GaZnPd2Sr (space group I-4m2), neutral palladium monovacancy, 25-atom supercell by r²SCAN+SOC => density of electronic states g(E) within roughly 0.4 eV on either side of the Fermi level 0.427 states/eV per atom
Mo5Nb2Ta (space group I4/mmm), (100) face, t_film = 6.7 Å by r2SCAN => surface energy γ 3.0 J/m²
InAl2 (space group P-3m1), (11-20) surface, 4.5 Å film by PBEsol (remark: doubtful) => density of electronic states g(E) within roughly 0.2 eV on either side of the Fermi level 0.545 states/eV per atom
IrLi2Br6 (space group P-31m) by vdW-DF2 => computed band gap E_g 0.0 eV
Ge13C (space group I-4m2), neutral germanium monovacancy (site 6 of 7), 28-atom supercell, C-rich conditions by r²SCAN+SOC (remark: doubtful: it includes the strain energy of another functional's geometry) => defect formation enthalpy ΔH_f 2.8 eV
CrIrPt2 (space group P4/mmm) by PBEsol => density of electronic states g(E) within roughly 0.4 eV on either side of the Fermi level 1.014 states/eV per atom, spin polarisation of the electronic states near the Fermi level 51.70 %, highest spin moment of any atom 2.383 Bohr magnetons
A15 PtV3, antimony dopant on a platinum site, 1 in every 8 substituted by HSE12s => density of electronic states g(E) within roughly 0.4 eV on either side of the Fermi level 0.633 states/eV per atom
Pt3Rb2S4 (space group Fmmm), (110) face, t_film = 5.5 Å by PBEsol => electron affinity 3.1 eV
AlIn2Sb3 (space group Imm2), (010) face, t_film = 20.3 Å by vdW-DF3-opt2 => computed band gap E_g 0.5 eV
Pd5Pt3Zn3 (space group Cm) by PET-OMAD-S (machine-learned potential) => formation energy per atom -0.3 eV/atom
CrWN2 (space group Cm), neutral Cr-on-N antisite (site 1 of 2), 32-atom cell by PBEsol => density of electronic states g(E) within roughly 0.4 eV on either side of the Fermi level 0.521 states/eV per atom, spin polarisation of the electronic states near the Fermi level 3.42 %, net magnetic moment of the simulation cell (spin only) 2.556 Bohr magnetons, highest spin moment of any atom 1.793 Bohr magnetons
C15 Co2Ta (space group Fd-3m), niobium dopant on a cobalt site, 1 in every 16 substituted by PBEsol+DMFT => maximum dynamically screened moment of a d shell in the paramagnetic state 0.293 Bohr magnetons, largest instantaneous d-shell magnetic moment 1.726 Bohr magnetons